Compound; Space group; Functional; Result
Mg5Sn12GeO30; #38; HSE06 hybrid DFT; magnetic moment 0.00 μB/atom
MgC2; #136; r2SCAN+rVV10; "electrons' distance to the next band at their edge 2.90 eV; holes' least distance to the next band, among the states near their edge 0.00 eV; hole mass in the lightest direction 1.15 mₑ; hole mass in the heaviest direction 1.74 mₑ; distance from the holes' edge to the other spin's 0.00 eV; holes' distance to the next band at their edge 0.00 eV"
Bi2W2O9; #36; r2SCAN meta-GGA; magnetic moment 0.00 μB/atom
Sr4RhSn2O10; #14; r2SCAN meta-GGA; volume 13.6 Å³/atom